AlN:Ge (P6₃mc) with [Ge] = 6.7×10²⁰ cm⁻³ (1.39% of Al sites), periodic dopants in the neutral charge state, lattice vectors of the r2SCAN-relaxed undoped host, spin-orbit effects omitted / r2SCAN (remark: not checked against measurements; one dopant per cell can't show mixed charge states) / number of free carriers per dopant in the host's bands 0.00
monoclinic zirconium dioxide, Cl atom occupying an O lattice site, on O bonded to 3 Zr at 2.09 Å on average, magnetization 0 μB per cell at charge +3 and 1 μB per cell at charge +2, not the lowest-energy form at charge +2 / r2SCAN (remark: it has rearranged away from the named sites; the same atoms are lower as another defect; one charge is never the lowest (negative U); one vibration describes it poorly; one charge would lose its carrier to a band; from an extrapolated curve; such barriers missed their lab check, and real ones can be far lower) / classical capture barrier from the configuration-coordinate curves (electron capture at charge +3) 0.11 eV / Marcus capture barrier (electron capture at charge +3) 0.31 eV
reaction Ni(CH2CHCH2)(Cp)* + H* → Ni(Cp)* + CH3CHCH2* on Ni(111) / harmonic transition-state theory on rev-vdW-DF2 (remark: this method missed its lab check on barriers; the program warned about an electronic state; the path may rise further; only an estimate, as no saddle converged) / log10 of the forward rate constant in s⁻¹ (200 °C, per site at unit coverages) 3.5 / log10 of the forward rate constant in s⁻¹ (300 °C, per site at unit coverages) 5.1 / log10 of the forward rate constant in s⁻¹ (400 °C, per site at unit coverages) 6.2 / log10 of the backward rate constant in s⁻¹ (300 °C, per site at unit coverages) -5.0
amorphous HfAl2O5, one triplet O2 molecule, at one cell's bottleneck, in a ring of 4 Al, 1 Hf and 5 O atoms, centred 1.74 Å from the nearest atom of the undisturbed glass, closest contact O to O 2.27 Å / PBE0-D3(BJ) on r²SCAN+rVV10 geometries (remark: not checked against measurements; a learned potential made the glass; the search can miss sites where the gas takes an electron or reacts; for the intact gas, which may also react with the glass) / barrier to permeation (highest point of the easiest path through the glass, relative to the free gas) 3.52 eV / barrier to diffusion (highest point of the easiest path through the glass, relative to the lowest site) 1.82 eV